DFT results

Calculations on titanium disilicide [P3212] with rev-vdW-DF2 yield a DOS within ~0.4 eV of EF of 0.417 states/eV per atom.
With DFT-LDA, we obtain for Al6ScZr [Fm-3m] (remark: doubtful: it includes the strain energy of another functional's geometry) a ScAl3–ZrAl3 mixing energy (Pm-3m endmembers as reference) of -8.93 meV per atom.